Simulation summary

At the r2SCAN level, Sr3In4Al2 [C2/m] shows a volume of 29.1 A^3/atom. At the r2SCAN level, CuIrS2 [P21/m] shows a volume of 18.4 A^3/atom. At the r2SCAN+D3(BJ) level, CuAuInAlTe4 [C2, monoclinic] shows a volume of 29.6 A^3/atom. According to PBEsol, La2PdGe2 [C2/m, monoclinic] has a volume of 23.7 A^3/atom.